When Al in place of Hf paired with a vacancy of O at the 180° domain wall on (010) in polar orthorhombic (Pca21) Hf0.5Zr0.5O2 (with the tetragonal pattern reversed and the polar layers in register, which is locally Pbca, cations ordered in planes that alternate along c, charge +1, defect at (0, 0, 0) and (0.25, -0.25, 0.25) of the non-polar parent's cell, 3-fold O site, one defect per 53 Å² of wall, wall moving with oxygen crossing the cation plane) is calculated with HSE06 on r2SCAN+rVV10 geometries (remark: not checked against measurements; a lower path may be missing; uncorrected for its images' field, which can attract the wall), the activation energy for the domain wall to step through the defect (easier direction) is 0.874 eV, the harder-direction activation barrier for a domain-wall step across the defect is 1.031 eV, the highest overall energy barrier for domain-wall motion past the defect in the easier direction is 1.136 eV and the overall activation energy for the domain wall to cross the defect, harder direction is 1.136 eV.
We ran PBEsol on r2SCAN+rVV10 geometries on wurtzite ZnO with Mg on an Zn site paired with a vacant O site at the 180° domain wall on (21-30) (IDB* inversion domain boundary, kinks every 2½ unit cells, wall step by motion of these kinks, defect charge 0, positions (0.333, 0.667, 0) and (0.333, 0.667, -0.5) in units of the nonpolar parent's lattice vectors, 1 defect per 89 Å² of wall) (remark: not checked against measurements) and found that its activation energy for the domain wall to step through the defect (easier direction) is 0.148 eV, its harder-direction activation barrier for a domain-wall step across the defect is 0.409 eV, its highest overall energy barrier for domain-wall motion past the defect in the easier direction is 0.576 eV, its overall activation energy for the domain wall to cross the defect, harder direction is 1.011 eV and its ΔE‡ for motion of the undefected domain wall, same area of wall is 0.482 eV.
When polar orthorhombic Pca2₁ HfO2 with Sr on an Hf site paired with a vacant O site at the 180° domain wall on (010) (X2^- mode changes sign across the DW, polar layers unshifted (locally Pbca), q = 0, pair at (0, 0, 0) and (0.25, -0.25, -0.25) in the nonpolar reference cell, O_3c site, 1 pair/53 Å² of DW, DW motion by O shifts across the cation plane) is calculated with r2SCAN on r2SCAN+rVV10 geometries (remark: not checked against measurements; the defect partly reverses its neighbours; the defect changes its form as the wall passes; a layer can be half reversed, so the wall's places are only nominal; the defect's form is only metastable; a lower path may be missing; a lower form on the path isn't counted; a well on the path isn't counted), the activation energy for the domain wall to step through the defect (easier direction) is 0.996 eV and the harder-direction activation barrier for a domain-wall step across the defect is 1.384 eV.
When Sc(Hf) substitutional point defect at the 180° domain wall with (100) wall plane in FE orthorhombic Pca2_1 HfO2 (no sign change of the tetragonal X2⁻ mode, polar layers in register, net charge -1, defect at fractional position (0, 0, 0) of the nonpolar parent, wall area 51 Å² per defect, wall migration by the shift-inside path (O stays in its cation tetrahedron)) is calculated with HSE06 on r2SCAN+rVV10 geometries (remark: not checked against measurements; the fixed cell favours places midway through a step; depends on the cell's width; uncorrected for its images' field, which can attract the wall), the activation energy for the domain wall to step through the defect (easier direction) is 0.324 eV, the harder-direction activation barrier for a domain-wall step across the defect is 0.327 eV, the highest overall energy barrier for domain-wall motion past the defect in the easier direction is 0.348 eV and the overall activation energy for the domain wall to cross the defect, harder direction is 0.350 eV.
When Be-for-Al substitution at the (10-10) 180° domain wall of wurtzite-structure AlN (zigzag inversion domain boundary (IDB*), charge state q = -1, one defect per 185 Å² of wall, planar wall motion) is calculated with LDA on r2SCAN+rVV10 geometries (remark: not checked against measurements; uncorrected for its images' field, which can attract the wall), the activation energy for the domain wall to step through the defect (easier direction) is 5.233 eV, the harder-direction activation barrier for a domain-wall step across the defect is 5.412 eV, the highest overall energy barrier for domain-wall motion past the defect in the easier direction is 5.940 eV and the overall activation energy for the domain wall to cross the defect, harder direction is 5.940 eV.
We ran r2SCAN on r2SCAN+rVV10 geometries on Gd(Hf) substitutional point defect at the 180° domain wall with (100) wall plane in FE orthorhombic Pca2_1 Hf0.5Zr0.5O2 (tetragonal pattern preserved, polar layers aligned, layered cation ordering alternating along c, charge state -1, defect at (0, 0, 0) in the nonpolar parent cell, one defect per 51 Å² of wall area, wall motion with O remaining inside its cation tetrahedron) (remark: not checked against measurements; the fixed cell favours places midway through a step; depends on the cell's width; uncorrected for its images' field, which can attract the wall) and found that its activation energy for the domain wall to step through the defect (easier direction) is 0.019 eV, its harder-direction activation barrier for a domain-wall step across the defect is 0.019 eV, its highest overall energy barrier for domain-wall motion past the defect in the easier direction is 0.363 eV and its overall activation energy for the domain wall to cross the defect, harder direction is 0.377 eV.
When a vacancy of O at the 180° domain wall on (010) in polar orthorhombic (Pca21) HfO2 (with the tetragonal pattern reversed and the polar layers in register, which is locally Pbca, charge +2, defect at (0.25, 0.25, 0.25) of the non-polar parent's cell, 4-fold O site, one defect per 53 Å² of wall, wall moving with oxygen staying in its cation tetrahedron) is calculated with r2SCAN on r2SCAN+rVV10 geometries (remark: not checked against measurements; a lower path may be missing; a lower form on the path isn't counted; a well on the path isn't counted; uncorrected for its images' field, which can attract the wall), the activation energy for the domain wall to step through the defect (easier direction) is 1.440 eV and the harder-direction activation barrier for a domain-wall step across the defect is 1.469 eV.
We ran r2SCAN+rVV10 on Mn_Ti at the 180° (100) domain wall in tetragonal PbTiO3 (a, b lattice-matched to SrTiO3, defect charge 0 e, position (0.5, 0.5, 0.5) in fractions of the non-polar parent unit cell, 1 defect/65 Å² of domain wall, wall constrained to stay flat while moving) (remark: not checked against measurements) and found that its activation energy for the domain wall to step through the defect (easier direction) is 0.351 eV, its harder-direction activation barrier for a domain-wall step across the defect is 0.352 eV, its highest overall energy barrier for domain-wall motion past the defect in the easier direction is 0.420 eV, its overall activation energy for the domain wall to cross the defect, harder direction is 0.421 eV and its ΔE‡ for motion of the undefected domain wall, same area of wall is 0.317 eV.
We ran PBEsol on r2SCAN+rVV10 geometries on Ca_Pb at the 180° (100) domain wall in tetragonal PbTiO3 (a, b lattice-matched to SrTiO3, defect charge 0 e, position (0, 0, 0) in fractions of the non-polar parent unit cell, 1 defect/65 Å² of domain wall, wall constrained to stay flat while moving) (remark: not checked against measurements) and found that its activation energy for the domain wall to step through the defect (easier direction) is 0.308 eV, its harder-direction activation barrier for a domain-wall step across the defect is 0.360 eV, its highest overall energy barrier for domain-wall motion past the defect in the easier direction is 0.362 eV, its overall activation energy for the domain wall to cross the defect, harder direction is 0.363 eV and its ΔE‡ for motion of the undefected domain wall, same area of wall is 0.317 eV.
We ran HSE06 on r2SCAN+rVV10 geometries on Si-for-Al substitution at the (10-10) 180° domain wall of wurtzite-structure AlN (zigzag IDB*, -2% biaxial strain perpendicular to c, q = +1, 92 Å² of wall per defect, moving wall constrained to stay flat) (remark: not checked against measurements; uncorrected for its images' field, which can attract the wall) and found that its activation energy for the domain wall to step through the defect (easier direction) is 4.246 eV, its harder-direction activation barrier for a domain-wall step across the defect is 4.370 eV, its highest overall energy barrier for domain-wall motion past the defect in the easier direction is 4.258 eV and its overall activation energy for the domain wall to cross the defect, harder direction is 4.370 eV.
When B-for-Al substitution at the (21-30) 180° domain wall of wurtzite-structure AlN (IDB* inversion boundary, one kink per 2½ unit cells, kink-migration step, biaxial strain of -2% ⊥ P, defect charge q = 0, one defect per 81 Å² of boundary) is calculated with r2SCAN+rVV10 (remark: not checked against measurements), the activation energy for the domain wall to step through the defect (easier direction) is 0.846 eV, the harder-direction activation barrier for a domain-wall step across the defect is 0.850 eV, the highest overall energy barrier for domain-wall motion past the defect in the easier direction is 1.554 eV, the overall activation energy for the domain wall to cross the defect, harder direction is 1.555 eV and the ΔE‡ for motion of the undefected domain wall, same area of wall is 1.251 eV.
When Si in place of Hf at the 180° domain wall on (110) in polar orthorhombic (Pca21) Hf0.5Zr0.5O2 (with the tetragonal pattern reversed and the polar layers in register, cations ordered in planes that alternate along c, charge 0, defect at (0.5, 0.5, 0) of the non-polar parent's cell, one defect per 74 Å² of wall, wall moving with oxygen crossing the cation plane) is calculated with r2SCAN on r2SCAN+rVV10 geometries (remark: not checked against measurements; depends on the cell's width; a well on the path isn't counted), the activation energy for the domain wall to step through the defect (easier direction) is 0.424 eV, the harder-direction activation barrier for a domain-wall step across the defect is 0.662 eV, the highest overall energy barrier for domain-wall motion past the defect in the easier direction is 0.681 eV and the overall activation energy for the domain wall to cross the defect, harder direction is 1.060 eV.
We ran r2SCAN on r2SCAN+rVV10 geometries on a vacancy of oxygen at the 180-degree domain wall on (010) in polar orthorhombic (Pca21) Hf0.5Zr0.5O2 (Pbca-type DW (tetragonal-mode reversal, no polar-layer shift), alternating (001) cation planes, charge state +2, 3-coordinate O site at (0.25, 0.75, 0.25) of the nonpolar parent, 53 Å² of DW per defect, DW migration with O crossing the cation plane) (remark: not checked against measurements; uncorrected for its images' field, which can attract the wall) and found that its activation energy for the domain wall to step through the defect (easier direction) is 0.946 eV, its harder-direction activation barrier for a domain-wall step across the defect is 1.066 eV, its highest overall energy barrier for domain-wall motion past the defect in the easier direction is 1.113 eV and its overall activation energy for the domain wall to cross the defect, harder direction is 1.113 eV.
When W in place of Ti at the 180° domain wall on (100) in tetragonal PbTiO3 (with a and b clamped to SrTiO3, charge +2, defect at (0.5, 0.5, 0.5) of the non-polar parent's cell, one defect per 65 Å² of wall, wall moving held flat) is calculated with r2SCAN+rVV10 (remark: not checked against measurements; uncorrected for its images' field, which can attract the wall), the activation energy for the domain wall to step through the defect (easier direction) is 0.386 eV, the harder-direction activation barrier for a domain-wall step across the defect is 0.387 eV, the highest overall energy barrier for domain-wall motion past the defect in the easier direction is 0.388 eV and the overall activation energy for the domain wall to cross the defect, harder direction is 0.388 eV.
We ran HSE06 on r2SCAN+rVV10 geometries on substitutional Ta on the Nb site at the 180° (11-20) domain wall of LiNbO3 (R3c) (Y-wall geometry, charge state 0, defect at (0.5, 0.5, 0.5) in the paraelectric parent's rhombohedral setting, one defect per 82 Å² of wall area) (remark: not checked against measurements) and found that its activation energy for the domain wall to step through the defect (easier direction) is 0.169 eV, its harder-direction activation barrier for a domain-wall step across the defect is 0.171 eV, its highest overall energy barrier for domain-wall motion past the defect in the easier direction is 0.270 eV, its overall activation energy for the domain wall to cross the defect, harder direction is 0.270 eV and its ΔE‡ for motion of the undefected domain wall, same area of wall is 0.219 eV.
We ran LDA on r2SCAN+rVV10 geometries on In in place of Ga at the 180° domain wall on (21-30) in wurtzite GaN (an IDB* with a kink every 2½ cells, whose step moves those kinks, charge 0, one defect per 87 Å² of wall) (remark: not checked against measurements) and found that its activation energy for the domain wall to step through the defect (easier direction) is 1.083 eV, its harder-direction activation barrier for a domain-wall step across the defect is 1.088 eV, its highest overall energy barrier for domain-wall motion past the defect in the easier direction is 1.290 eV, its overall activation energy for the domain wall to cross the defect, harder direction is 1.299 eV and its ΔE‡ for motion of the undefected domain wall, same area of wall is 1.146 eV.
We ran LDA on r2SCAN+rVV10 geometries on a missing O atom at the 180° domain boundary on (10-10) in wurtzite-phase ZnO (zigzag inversion domain boundary (IDB*), charge state q = +2, one defect per 101 Å² of wall, planar wall motion) (remark: not checked against measurements; uncorrected for its images' field, which can attract the wall) and found that its activation energy for the domain wall to step through the defect (easier direction) is 0.901 eV, its harder-direction activation barrier for a domain-wall step across the defect is 1.397 eV, its highest overall energy barrier for domain-wall motion past the defect in the easier direction is 1.874 eV and its overall activation energy for the domain wall to cross the defect, harder direction is 1.969 eV.
When Er-for-Al substitution at the (10-10) 180° domain wall of wurtzite-structure AlN (zigzag inversion domain boundary (IDB*), charge state q = 0, one defect per 93 Å² of wall, planar wall motion) is calculated with HSE06 on r2SCAN+rVV10 geometries (remark: not checked against measurements), the activation energy for the domain wall to step through the defect (easier direction) is 3.217 eV, the harder-direction activation barrier for a domain-wall step across the defect is 3.342 eV, the highest overall energy barrier for domain-wall motion past the defect in the easier direction is 3.296 eV, the overall activation energy for the domain wall to cross the defect, harder direction is 3.342 eV and the ΔE‡ for motion of the undefected domain wall, same area of wall is 3.071 eV.
We ran HSE06 on r2SCAN+rVV10 geometries on a vacancy of Al at the 180° domain wall on (10-10) in wurtzite AlN (the zigzag inversion boundary IDB*, charge -3, one defect per 93 Å² of wall, wall moving held flat) (remark: not checked against measurements; uncorrected for its images' field, which can attract the wall) and found that its activation energy for the domain wall to step through the defect (easier direction) is 1.576 eV, its harder-direction activation barrier for a domain-wall step across the defect is 2.567 eV, its highest overall energy barrier for domain-wall motion past the defect in the easier direction is 3.764 eV and its overall activation energy for the domain wall to cross the defect, harder direction is 3.921 eV.
When a proton bound to O at the 180° domain wall on (10-10) in wurtzite ZnO (the zigzag inversion boundary IDB*, charge +1, one defect per 101 Å² of wall, wall moving held flat) is calculated with PBEsol on r2SCAN+rVV10 geometries (remark: not checked against measurements; the defect partly reverses its neighbours; uncorrected for its images' field, which can attract the wall), the activation energy for the domain wall to step through the defect (easier direction) is 0.879 eV, the harder-direction activation barrier for a domain-wall step across the defect is 1.295 eV, the highest overall energy barrier for domain-wall motion past the defect in the easier direction is 1.825 eV and the overall activation energy for the domain wall to cross the defect, harder direction is 1.832 eV.
We ran HSE06 on r2SCAN+rVV10 geometries on a missing N atom at the 180° domain boundary on (21-30) in wurtzite-phase GaN (IDB* with kinks 2.5 u.c. apart, migration step = shift of the existing kinks, q = +1, A_wall = 87 Å² per defect) (remark: not checked against measurements; uncorrected for its images' field, which can attract the wall) and found that its activation energy for the domain wall to step through the defect (easier direction) is 0.755 eV, its harder-direction activation barrier for a domain-wall step across the defect is 0.755 eV, its highest overall energy barrier for domain-wall motion past the defect in the easier direction is 1.420 eV and its overall activation energy for the domain wall to cross the defect, harder direction is 1.422 eV.
We ran HSE06 on r2SCAN+rVV10 geometries on Hf in place of Al at the 180° domain wall on (10-10) in wurtzite AlN (the zigzag inversion boundary IDB*, charge +1, one defect per 185 Å² of wall, wall moving held flat) (remark: not checked against measurements; uncorrected for its images' field, which can attract the wall) and found that its activation energy for the domain wall to step through the defect (easier direction) is 5.452 eV, its harder-direction activation barrier for a domain-wall step across the defect is 5.454 eV, its highest overall energy barrier for domain-wall motion past the defect in the easier direction is 5.973 eV and its overall activation energy for the domain wall to cross the defect, harder direction is 5.973 eV.
We ran r2SCAN+rVV10 on O in place of N at the 180° domain wall on (10-10) in wurtzite AlN (the zigzag inversion boundary IDB*, at +2% biaxial strain across the polar axis, charge +1, one defect per 93 Å² of wall, wall moving held flat) (remark: not checked against measurements; uncorrected for its images' field, which can attract the wall) and found that its activation energy for the domain wall to step through the defect (easier direction) is 2.362 eV, its harder-direction activation barrier for a domain-wall step across the defect is 2.542 eV, its highest overall energy barrier for domain-wall motion past the defect in the easier direction is 2.645 eV and its overall activation energy for the domain wall to cross the defect, harder direction is 2.660 eV.
We ran HSE06 on r2SCAN+rVV10 geometries on Te(Hf) substitutional point defect at the 180° domain wall with (010) wall plane in FE orthorhombic Pca2_1 Hf0.5Zr0.5O2 (Pbca-like DW, reversed tetragonal mode, in-register polar layers, c-layered cations, q = 0, defect at nonpolar parent position (0, 0, 0), ADW = 53 Å² per defect, DW motion via the through-cation-plane O path) (remark: not checked against measurements) and found that its activation energy for the domain wall to step through the defect (easier direction) is 0.888 eV, its harder-direction activation barrier for a domain-wall step across the defect is 1.035 eV, its highest overall energy barrier for domain-wall motion past the defect in the easier direction is 0.998 eV, its overall activation energy for the domain wall to cross the defect, harder direction is 1.035 eV and its ΔE‡ for motion of the undefected domain wall, same area of wall is 0.849 eV.
We ran r2SCAN+rVV10 on polar orthorhombic Pca2₁ HfO2 with Al on an Hf site paired with a vacant O site at the 180° domain wall on (110) (with the tetragonal pattern reversed and the polar layers in register, charge +1, defect at (0, 0, 0) and (0.25, -0.25, 0.25) of the non-polar parent's cell, 3-fold O site, one defect per 73 Å² of wall, wall moving with oxygen crossing the cation plane) (remark: not checked against measurements; depends on the cell's width; an upper bound; uncorrected for its images' field, which can attract the wall) and found that its activation energy for the domain wall to step through the defect (easier direction) is 0.223 eV, its harder-direction activation barrier for a domain-wall step across the defect is 0.919 eV, its highest overall energy barrier for domain-wall motion past the defect in the easier direction is 1.047 eV and its overall activation energy for the domain wall to cross the defect, harder direction is 1.047 eV.
When Ce(Hf) substitutional point defect at the 180° domain wall with (010) wall plane in FE orthorhombic Pca2_1 HfO2 (no sign change of the tetragonal X2⁻ mode, polar layers in register, net charge 0, defect at fractional position (0, 0, 0) of the nonpolar parent, wall area 53 Å² per defect, wall migration by the shift-inside path (O stays in its cation tetrahedron)) is calculated with r2SCAN+rVV10 (remark: not checked against measurements), the activation energy for the domain wall to step through the defect (easier direction) is 0.042 eV, the harder-direction activation barrier for a domain-wall step across the defect is 0.343 eV, the highest overall energy barrier for domain-wall motion past the defect in the easier direction is 0.530 eV, the overall activation energy for the domain wall to cross the defect, harder direction is 0.561 eV and the ΔE‡ for motion of the undefected domain wall, same area of wall is 0.264 eV.
When Li-for-Zn substitution at the (11-20) 180° domain wall of wurtzite-structure ZnO (armchair inversion domain boundary, defect charge state -1, one defect per 116 Å² of wall area, wall kept planar as it moves) is calculated with PBEsol on r2SCAN+rVV10 geometries (remark: not checked against measurements; uncorrected for its images' field, which can attract the wall), the activation energy for the domain wall to step through the defect (easier direction) is 0.932 eV, the harder-direction activation barrier for a domain-wall step across the defect is 0.932 eV, the highest overall energy barrier for domain-wall motion past the defect in the easier direction is 0.972 eV and the overall activation energy for the domain wall to cross the defect, harder direction is 0.972 eV.
We ran r2SCAN on r2SCAN+rVV10 geometries on a hydrogen ion (H⁺, N–H bonded) at a wurtzite GaN 180° DW (wall plane (10-10)) (zigzag inversion domain boundary (IDB*), charge state q = +1, one defect per 99 Å² of wall, planar wall motion) (remark: not checked against measurements; uncorrected for its images' field, which can attract the wall) and found that its activation energy for the domain wall to step through the defect (easier direction) is 2.711 eV, its harder-direction activation barrier for a domain-wall step across the defect is 3.393 eV, its highest overall energy barrier for domain-wall motion past the defect in the easier direction is 4.028 eV and its overall activation energy for the domain wall to cross the defect, harder direction is 4.121 eV.
We ran r2SCAN+rVV10 on N_O at the 180° (100) domain wall in tetragonal PbTiO3 (a, b lattice-matched to SrTiO3, defect charge -1 e, position (0.5, 0.5, 0) in fractions of the non-polar parent unit cell, 1 defect/65 Å² of domain wall, wall constrained to stay flat while moving) (remark: not checked against measurements; uncorrected for its images' field, which can attract the wall) and found that its activation energy for the domain wall to step through the defect (easier direction) is 0.232 eV, its harder-direction activation barrier for a domain-wall step across the defect is 0.233 eV, its highest overall energy barrier for domain-wall motion past the defect in the easier direction is 0.467 eV and its overall activation energy for the domain wall to cross the defect, harder direction is 0.468 eV.
We ran r2SCAN on r2SCAN+rVV10 geometries on Zr(Hf) substitutional point defect at the 180° domain wall with (010) wall plane in FE orthorhombic Pca2_1 HfO2 (defect at (0, 0, 0) of the nonpolar prototype cell, charge state 0, one per 53 Å² of a Pbca-type wall that reverses the tetragonal pattern, keeps polar-layer registry and moves with O crossing the cation plane) (remark: not checked against measurements) and found that its activation energy for the domain wall to step through the defect (easier direction) is 0.858 eV, its harder-direction activation barrier for a domain-wall step across the defect is 0.864 eV, its highest overall energy barrier for domain-wall motion past the defect in the easier direction is 0.863 eV, its overall activation energy for the domain wall to cross the defect, harder direction is 0.864 eV and its ΔE‡ for motion of the undefected domain wall, same area of wall is 0.856 eV.
We ran HSE06 on r2SCAN+rVV10 geometries on polar orthorhombic Pca2₁ ZrO2 with La on an Zr site paired with a vacant O site at the 180° domain wall on (010) (X2^- mode changes sign across the DW, polar layers unshifted (locally Pbca), q = +1, pair at (0, 0, 0) and (-0.25, -0.25, -0.25) in the nonpolar reference cell, O_3c site, 1 pair/54 Å² of DW, DW motion by O shifts across the cation plane) (remark: not checked against measurements; the defect changes its form as the wall passes; a layer can be half reversed, so the wall's places are only nominal; uncorrected for its images' field, which can attract the wall) and found that its activation energy for the domain wall to step through the defect (easier direction) is 0.749 eV, its harder-direction activation barrier for a domain-wall step across the defect is 1.963 eV, its highest overall energy barrier for domain-wall motion past the defect in the easier direction is 0.893 eV and its overall activation energy for the domain wall to cross the defect, harder direction is 2.041 eV.
We ran PBEsol on r2SCAN+rVV10 geometries on Sc(Hf) substitutional point defect at the 180° domain wall with (010) wall plane in FE orthorhombic Pca2_1 Hf0.5Zr0.5O2 (Pbca-like DW, reversed tetragonal mode, in-register polar layers, c-layered cations, q = -1, defect at nonpolar parent position (0, 0, 0), ADW = 53 Å² per defect, DW motion via the through-cation-plane O path) (remark: not checked against measurements; uncorrected for its images' field, which can attract the wall) and found that its activation energy for the domain wall to step through the defect (easier direction) is 0.791 eV, its harder-direction activation barrier for a domain-wall step across the defect is 0.797 eV, its highest overall energy barrier for domain-wall motion past the defect in the easier direction is 0.791 eV and its overall activation energy for the domain wall to cross the defect, harder direction is 0.797 eV.